First-principles data

[DFT-r2SCAN] orthorhombic Sc2Hf3ZrC4N2(001) surface (Pmma), slab: large: adsorption energy of CO by r2SCAN = -0.73 eV
[DFT-r2SCAN] Cu6Au3Be2Zn4 (I4/mmm), (001) surface: adsorption energy of CO by r2SCAN = -0.48 eV, adsorption energy of C by r2SCAN = 3.67 eV, adsorption energy of C less that of CO by r2SCAN = 4.15 eV
[DFT-r2SCAN] InNb2O5 (Pnma), (001) surface, slab: large: adsorption energy of CO by r2SCAN = -0.15 eV
[DFT-r2SCAN] orthorhombic CsBa7Ni9Ru3Zn4GeAs15(001) surface (Pmm2), slab: large: adsorption energy of CO by r2SCAN = -0.24 eV
[DFT-r2SCAN] Mn3V3O8 (C2/m), (001) surface: adsorption energy of CO by r2SCAN = -1.20 eV
[DFT-r2SCAN] hexagonal YNb4S8(0001) surface (P6_3/mmc): adsorption energy of CO by r2SCAN = -0.69 eV
[DFT-r2SCAN] hexagonal Na2Nb3O6(0001) surface (P6_3/mcm), slab: large: adsorption energy of CO by r2SCAN = -0.41 eV
[DFT-r2SCAN] monoclinic hexavanadium tridecaoxide (V6O13) (C2/m), (001) slab, slab: large: adsorption energy of CO by r2SCAN = -0.17 eV
[DFT-r2SCAN] tetragonal LiIr2Si2(001) surface (I4/mmm), slab: large: adsorption energy of CO by r2SCAN = -0.41 eV
[DFT-r2SCAN] tetragonal KCu4Se3(102) surface (P4/mmm), slab: large: adsorption energy of CO by r2SCAN = -0.60 eV
[DFT-r2SCAN] cubic Ta3Al3C(111) surface (Fd-3m): adsorption energy of CO by r2SCAN = -2.28 eV
[DFT-r2SCAN] trigonal Li7Hf14N18(0001) surface (P-31m): adsorption energy of CO by r2SCAN = -0.43 eV